1. ScMnRh$_{6}$ in Pmmm, Sc$_{\mathrm{Mn}}$[0] center, 32-atom supercell: r²SCAN+rVV10 density of states within about 0.4 eV of the Fermi level 0.931 states/eV per atom, spin polarisation near the Fermi level 4.96 %, net spin moment of the cell 3.584 μB, largest spin moment on one atom 3.845 μB
2. Sr$_{3}$PtGa$_{3}$Ge$_{2}$ in P31m: r²SCAN density of states within about 0.4 eV of the Fermi level 0.384 states/eV per atom
3. Nb2AlC MAX phase in P63/mmc, Ca substituting for Nb, 6.25% Ca: AM05 density of states within about 0.4 eV of the Fermi level 0.365 states/eV per atom
4. Hf$_{6}$TiN$_{7}$ in I4/mmm, C$_{\mathrm{N}}$ center (site 3 of 4), 14.3% C-doped: optB88-vdW density of states within about 0.4 eV of the Fermi level 0.327 states/eV per atom
5. L12 MnNi$_{3}$, Fe$_{\mathrm{Ni}}$ center, 1/24 substitution: r²SCAN+rVV10 density of states within about 0.4 eV of the Fermi level 0.629 states/eV per atom, spin polarisation near the Fermi level -26.91 %, net spin moment of the cell 46.93 μB, largest spin moment on one atom 3.625 μB
6. La5Ni5Cu2 in C2/m, Y substituting for La (11-fold site), 1 in 15: HSE06 density of states within about 0.4 eV of the Fermi level 0.522 states/eV per atom
7. Zr$_{2}$InN MAX phase, W$_{\mathrm{Zr}}$ center, 6.25% W-doped: r²SCAN+D3(BJ) density of states within about 0.4 eV of the Fermi level 0.396 states/eV per atom
8. CrNi$_{6}$Sn in P4/mmm, Mn$_{\mathrm{Cr}}$ center, 1/4 substitution: r²SCAN+rVV10 (remark: doubtful: the cells may be in different spin or electronic states, so their differences needn't come from the stated change) density of states within about 0.4 eV of the Fermi level 0.883 states/eV per atom, spin polarisation near the Fermi level 7.52 %, net spin moment of the cell 18.58 μB
9. Pt$_{9}$AuCu$_{2}$ in P4/mmm: r²SCAN density of states within about 0.4 eV of the Fermi level 0.830 states/eV per atom
10. Nb5Si3 in P63/mcm: r²SCAN+SOC density of states within about 0.4 eV of the Fermi level 0.651 states/eV per atom
11. Ti2CAs in P63/mmc, Al substituting for As, 25% Al: LDA (VWN) density of states within about 0.4 eV of the Fermi level 0.528 states/eV per atom
12. Nb3VN4 in P3m1, neutral Nb vacancy (site 3 of 3), 32-atom cell: r²SCAN-L density of states within about 0.4 eV of the Fermi level 0.550 states/eV per atom
13. NaBa$_{3}$Nb$_{2}$O$_{9}$ in P-3m1, N$_{\mathrm{O}}$ center (next to 2 Nb), 1/18 substitution: HSE06 (remark: doubtful: the cell isn't fully relaxed) density of states within about 0.4 eV of the Fermi level 0.106 states/eV per atom
14. Ti$_{8}$C$_{5}$ in R-3m, S$_{\mathrm{C}}$ center (site 3 of 3), 1/10 substitution: HSE06 (remark: doubtful: the average over energy may be far from the value at the Fermi level itself, and can even change the other way) density of states within about 0.4 eV of the Fermi level 0.334 states/eV per atom
15. WTi$_{2}$SiC$_{4}$ in Pm, Va$_{\mathrm{W}}$[0] center (site 2 of 2), 32-atom supercell: PBEsol density of states within about 0.4 eV of the Fermi level 0.279 states/eV per atom
16. SrWO3 in Imma: PBEsol density of states within about 0.4 eV of the Fermi level 0.331 states/eV per atom
17. Mn$_{6}$Rh$_{5}$Pd in Cmmm: r²SCAN density of states within about 0.4 eV of the Fermi level 0.702 states/eV per atom, spin polarisation near the Fermi level 57.31 %, shear modulus (Hill average) 83.26 GPa, Young's modulus (Hill average) 214.4 GPa, largest spin moment on one atom 3.905 μB, Poisson's ratio (Hill average) 0.288
18. ZrNbCN in P3m1: HSE06 density of states within about 0.4 eV of the Fermi level 0.193 states/eV per atom
19. La$_{2}$Rh$_{4}$Ge$_{3}$Si in P-4m2, Va$_{\mathrm{Ge}}$[0] center (4-fold site), 40-atom supercell: vdW-DF3-opt2 density of states within about 0.4 eV of the Fermi level 0.605 states/eV per atom
20. TaIrCu$_{4}$ in F-43m, Ta$_{\mathrm{Ir}}$[0] center, 24-atom supercell: PBEsol density of states within about 0.4 eV of the Fermi level 0.630 states/eV per atom
21. La$_{3}$Co$_{2}$In$_{4}$ in P3, Hg$_{\mathrm{In}}$ center (next to 3 In and 6 La), 1/12 substitution: LDA (remark: doubtful: the result may owe much to the strain of another method's geometry) density of states within about 0.4 eV of the Fermi level 0.830 states/eV per atom
22. BaCo2N2 in I4/mcm, C substituting for N, 1 in 12: SOGGA11 density of states within about 0.4 eV of the Fermi level 0.358 states/eV per atom
23. TiIrGe in P-6m2: r²SCAN+SOC density of states within about 0.4 eV of the Fermi level 0.618 states/eV per atom
24. TaTi3Si2Ge2 in Pmm2, Mo substituting for Ta, 1 in 4: HSE06 density of states within about 0.4 eV of the Fermi level 0.384 states/eV per atom
25. MoReS$_{3}$Te in Pmn2$_{1}$: r²SCAN+D3(BJ)-ATM density of states within about 0.4 eV of the Fermi level 0.592 states/eV per atom
26. CuNi2TeO6 in R3, neutral Ni-on-Te antisite, 40-atom cell: r²SCAN (remark: doubtful) density of states within about 0.4 eV of the Fermi level 0.352 states/eV per atom, spin polarisation near the Fermi level -69.15 %, net spin moment of the cell 6 μB, largest spin moment on one atom 1.686 μB
27. Nb$_{2}$CrFe$_{3}$ in R-3m: HSE06 density of states within about 0.4 eV of the Fermi level 0.843 states/eV per atom
28. Zr$_{6}$PtPd in Pm-3, Na$_{\mathrm{Zr}}$ center, 1/24 substitution: OFR2 density of states within about 0.4 eV of the Fermi level 1.132 states/eV per atom
29. Y6Sb5Se in C2/m, neutral N interstitial, 36-atom cell: MS-PBEl density of states within about 0.4 eV of the Fermi level 0.190 states/eV per atom
30. A15 V$_{3}$Ni: HSE06 density of states within about 0.4 eV of the Fermi level 0.830 states/eV per atom
31. ScIrAu$_{2}$ in P4/mmm, Ir$_{\mathrm{Au}}$[0] center, 32-atom supercell: PBEsol density of states within about 0.4 eV of the Fermi level 0.287 states/eV per atom
32. YNbSi in P4/nmm, Ta$_{\mathrm{Nb}}$ center, 1/8 substitution: r²SCAN density of states within about 0.4 eV of the Fermi level 0.750 states/eV per atom